Computed values

Ta6RhPt (P4/mmm) by r²SCAN -> cell volume per atom 17.2 Å^3/atom
MnP-type nickel germanide by GGA-PBE -> lowest optical phonon frequency at Γ (imaginary shown as negative) 98.74 cm-1
C1 Mo1 N1 Ti1 (No. 156), ε_[1-100] = +1%, uniaxial by AM05 -> calculated bandgap 0.00 eV
InAl3N4 (Pm) by GGA-PBEsol -> cell volume per atom 11.7 Å^3/atom
TaCr3VN5 (tantalum chromium vanadium nitride) (No. 8), ε_[010] = +2.4%, uniaxial by GGA-PBEsol -> largest Ta–ligand distance in the first coordination shell 2.139 Å, mean transverse normal strain -0.461 %
Br6 K1 Rb1 Se1 (No. 131) by r2SCAN+D3(BJ) (remark: doubtful: it includes the strain energy of another functional's geometry) -> energy relative to the ordered I-4m2 structure -0.236 meV atom⁻¹
InBi (indium bismuthide) (No. 216), +3% (110) biaxial strain by LDA -> calculated bandgap 0.00 eV
C1 N1 Ti2 (No. 47), chemically ordered, Pmmm by GGA-PBEsol -> density of states within about 0.4 eV of the Fermi energy 0.320 states/eV per atom